According to r2SCAN+rVV10, cubic LaRh<sub>2</sub>(111) on top of monoclinic Ga<sub>4</sub>GeO<sub>8</sub>(20-1) (remark: this method failed a lab check: work of separation) has a work of separation of 1.47 J/m².
At the r2SCAN+rVV10 level, tetragonal MoSi<sub>2</sub>(101) on top of hexagonal MnSb(10-11) shows a work of separation of 2.14 J/m², a shortest distance across of 2.42 Å and a contact potential of 1.59 eV.
At the r2SCAN+rVV10 level, tetragonal LaOF(100) on top of rutile-type CoF<sub>2</sub>(100) shows a work of separation of 1.11 J/m², a shortest distance across of 1.85 Å and an interface dipole of -2.02 eV.
According to r2SCAN+rVV10, monolayer WS2 on NbN(100) has a unrelaxed work of separation of 1.01 J/m², a spacing of 2.82 Å, a work function of the contact of 3.21 eV and a change of vacuum level on adding the sheet of 0.902 eV.
At the r2SCAN+rVV10 with HSE06 band edges level, a B3 BeTe(110)/perovskite KTaO<sub>3</sub>(110) junction shows a valence offset (film less substrate) of 3.76 eV and a conduction offset (film less substrate) of 2.72 eV.
According to r2SCAN with HSE06 band edges, the NiSi/Ga<sub>2</sub>AsSb(001) metal-semiconductor junction (remark: this method failed a lab check: a barrier's change between two contacts on one III–V crystal; this method failed a lab check: a barrier's change between two nitrides or other such compounds on Si or Ge) has an electron barrier of 0.132 eV and a hole barrier of 0.280 eV.
At the r2SCAN+rVV10 level, hexagonal Hf(0001) on top of hexagonal GaN(11-20), lattice match 4 (remark: this method failed a lab check: work of separation) shows a work of separation of 3.25 J/m².
According to r2SCAN+rVV10 with HSE06 band edges, I4/mmm Ba2PbO4(001) on Fm-3m MgO(100) has a valence offset (film less substrate) of -0.0657 eV and a conduction offset (film less substrate) of -4.35 eV.
According to r2SCAN+rVV10, Fm-3m NbN(100) on F-43m CuI(110) (remark: this method failed a lab check: work of separation) has a work of separation of 0.612 J/m².
According to r2SCAN+rVV10, face-centered cubic Pd(111) on top of tetragonal GeO<sub>2</sub>(100) has a shortest distance across of 2.17 Å and an interface dipole of -0.828 eV.
According to r2SCAN+rVV10, a Na(110) coating on ζ-Fe2N-structured W<sub>2</sub>C(111) has a work of separation of 1.54 J/m², a work of adhesion (at most twice the metal's surface energy) of 0.526 J/m², a contact angle of 0 degrees and a spacing of 1.87 Å.
According to r2SCAN+rVV10, face-centered cubic Au(100) on top of B1 MgO(100) (remark: this method failed a lab check: work of separation) has a work of separation of 0.984 J/m².
At the a dielectric-dependent hybrid with spin–orbit coupling level, a β-Ga<sub>2</sub>O<sub>3</sub>/β-Al<sub>0.75</sub>In<sub>0.25</sub>GaO<sub>3</sub> heterostructure on β-AlGaO<sub>3</sub>(010) (remark: this method failed a lab check: barrier for holes) shows a hole barrier from the first layer into the second of -0.0838 eV.
At the r2SCAN+rVV10 with HSE06 band edges level, a PbFCl-type NdSF(001)/cubic Si(100) junction, lattice match 2 (remark: 4f levels left out) shows a valence offset (film less substrate) of -1.71 eV and a conduction offset (film less substrate) of -0.775 eV.
At the r2SCAN+rVV10 with HSE06 band edges level, Fddd Sc2S3(001) on P42/mmc PtS(101) shows a valence offset (film less substrate) of -0.495 eV and a conduction offset (film less substrate) of -0.130 eV.
At the r2SCAN+rVV10 level, orthorhombic CaTiO<sub>3</sub>(010) on top of cubic LaN(100) shows a work of separation of 3.26 J/m², a shortest distance across of 2.05 Å and an interface dipole of 2.34 eV.